When Co2Ni2In2BiSb (Pm) (1 + 1 superlattice) is calculated with PBEsol, the enthalpy of formation is -0.03 eV/atom.

We ran PET-OMat-S (machine-learned potential) on PdPtSi (P4/mmm) (2 + 2 superlattice) and found that its Voigt–Reuss–Hill shear modulus is 41.45 GPa, its isotropic Young's modulus in the Voigt–Reuss–Hill (VRH) scheme is 115.2 GPa, its Poisson's ratio ν_H in the Hill approximation is 0.390, its isotropic aggregate V_P is 4.446 km s⁻¹, its polycrystalline transverse sound velocity is 1.889 km s⁻¹ and its elastic-constant Debye temperature T_D is 253.9 K.

We ran PBEsol on Sc6In2CN (P4/mmm) (1 + 1 superlattice) and found that its enthalpy of formation is -0.99 eV/atom.

We ran PBEsol on LiPdAu (P-4m2) (2 + 2 superlattice) and found that its V/N is 17.5 Å³ per atom.

When Ta3Fe (Cmcm) is calculated with HSE06, the V/N is 16.1 Å³ per atom.

We ran PBEsol on TiPtGeSi (Pm) and found that its near-Fermi-level density of states (DOS, window half-width ≈ 0.4 eV) is 0.565 states/eV per atom.

We ran HSE06 on SrCaGe2N2 (P2_1/m) (2 + 2 superlattice) and found that its calculated VBM–CBM gap is 0.00 eV.

We ran PET-OMat-S (machine-learned potential) on Li2WS3 (R-3c) and found that its V/N is 15.3 Å³ per atom.

When Mn2AlIn (P4/mmm) is calculated with LDA, the magnetic moment is 1.33 μB/atom.

We ran HSE06 on AlSiSb (P3m1) and found that its calculated VBM–CBM gap is 0.68 eV.

We ran PBEsol on PdPtZn2O4 (R-3m) (2 + 2 superlattice) and found that its V/N is 11.3 Å³ per atom.

When SrPt2GeSi (P4/nmm) is calculated with HSE06, the calculated VBM–CBM gap is 0.00 eV.

When HfSc2Cu (P4/mmm) is calculated with r²SCAN, the V/N is 20.1 Å³ per atom.

When BaCaHg2Ge2 (P-3m1) (1 + 1 superlattice) is calculated with MS2, the near-Fermi-level density of states (DOS, window half-width ≈ 0.4 eV) is 0.235 states/eV per atom.

When BeCu2SiSe4 (Amm2) is calculated with r²SCAN, the calculated VBM–CBM gap is 0.00 eV.

When Nb5Pd (P4/mmm) is calculated with AM05, the enthalpy of formation is -0.07 eV/atom.